First-principles data

Formula  Symmetry  System  Method  Remark  Result
ScTeSe  Cmcm, #63  -  HSE  doubtful: the k-points may have missed a band edge, or a crossing of bands  density of states within about 0.4 eV of the Fermi energy 0.116 states/eV per atom
LuSn2(001) surface  Cmcm, #63  t_film = 6.4 Å  r²SCAN  -  density of states within about 0.2 eV of the Fermi energy 0.715 states/eV per atom